ScCuSi (space group P31m, No. 157), substitutional Ti impurity at the Sc site (Ti(Sc)), 1 in 9 / DFT-PBEsol / substitutional energy: 0.49 eV
Na2CdPb (space group F-43m), Sn substituting for Cd, 1 in 8 / DFT-PBEsol / substitutional energy: 0.29 eV
Mg2Zn3O5 (space group R3m, No. 160), substitutional F impurity at the O site (F(O)) (site 4 of 5), 1 in 15 / SevenNet-0 (machine-learned potential) / substitutional energy: 0.12 eV
Zn2SSe (space group P6_3mc, No. 186), substitutional N impurity at the S site (N(S)), 1 in 8 / DFT-PBE / substitutional energy: 3.16 eV
Mg8SiGe3 (space group Pm-3m, No. 221), substitutional In impurity at the Mg site (In(Mg)), 1 in 16 / vdW-DF-cx (remark: doubtful: it includes the strain energy of another functional's geometry) / substitutional energy: 0.90 eV
Ge2SSe (space group Pmn21), Sn substituting for Ge (next to 3 S), 1 in 16 / DFT (LDA) (remark: doubtful: it includes the strain energy of another functional's geometry) / substitutional energy: -0.37 eV
W2SSe3 (space group P3m1, No. 156), substitutional vanadium impurity at the W site (next to 3 S and 3 Se), 1 in 8 / PBE+D3(BJ) / substitutional energy: -0.29 eV
Na3SbO3 (space group I-43m, No. 217), substitutional N impurity at the O site (N(O)), 1 in 12 / DFT-PBEsol / substitutional energy: 4.94 eV
SnSi3 (space group R3m), B substituting for Si (next to 3 Si and 1 Sn), 1 in 21 / DFT-PBEsol / substitutional energy: 0.91 eV
In3ScAl2N6 (space group P31m, No. 157), substitutional Sn impurity at the In site (Sn(In)), 1 in 9 / r2SCAN+rVV10 / substitutional energy: 1.11 eV
Sc2TaNbO8 (space group P2, No. 3), substitutional Hf impurity at the Sc site (Hf(Sc)) (site 1 of 2), 1 in 4 / SevenNet-0+D3(BJ) (machine-learned potential) / substitutional energy: 0.26 eV
SrZn2P2 (space group P-3m1, No. 164), substitutional Si impurity at the P site (Si(P)), 1 in 12 / PET-OMat-S (machine-learned potential) / substitutional energy: 1.84 eV
ZnNi2O4 (space group I4_1/a, No. 88), substitutional In impurity at the Zn site (In(Zn)), 1 in 4 / DFT-PBEsol / substitutional energy: 0.17 eV
rock salt lithium hydride, substitutional Mn impurity at the Li site (Mn(Li)), 1 in 27 / DFT (r2SCAN) / substitutional energy: 1.85 eV
Ge9Si (space group I-4m2, No. 119), substitutional Al impurity at the Ge site (Al(Ge)) (site 2 of 5), 1 in 27 / DFT (LDA) (remark: doubtful: it includes the strain energy of another functional's geometry) / substitutional energy: 0.35 eV
TiCoSi (space group P31m), Ga substituting for Si (next to 3 Co and 6 Ti), 1 in 9 / DFT (r2SCAN) / substitutional energy: 1.15 eV